DFT results

Co$_3$Cu$_3$Sn$_2$ in R3m / RPBE (remark: doubtful: it includes the strain energy of another functional's geometry) / formation energy 0.36 eV atom⁻¹
IrCuAl$_2$ in P4/mmm, at a pressure of 2 GPa / PET-MAD-S 1.6 (machine-learned potential) (remark: without LO-TO splitting) / maximum zone-center phonon frequency (no LO-TO splitting) 389 cm^-1
Janus PtSSe, P3m1 site ordering, fraction of unlike pairs = 100% / rev-vdW-DF2 / density of states N(E) averaged over approximately E$_F$ ± 0.4 eV 0.161 states/eV per atom / energy per atom referenced to the P3m1-ordered phase with 60% unlike pairs -3.005 meV atom⁻¹
Ti2NbCN2 in P-3m1, -4.5% biaxial strain in the (0001) plane, other dimensions held / DFT-PBE (remark: doubtful: the k-mesh, or the interpolation on it, may be too coarse) / density of states N(E) averaged over approximately E$_F$ ± 0.2 eV 0.337 states/eV per atom